Computed values

## an O vacancy with 2 N in place of 2 O beside it near the interface of amorphous SiO2 on amorphous InGaZnO4, 0.7 Å into the amorphous InGaZnO4 from interface 2
HSE06 results
remark: one site in one model; its depth differs with its charge; this method missed its lab check
isotropic 14N hyperfine parameter at the most spin-polarized atom in charge state +2: 32.3 MHz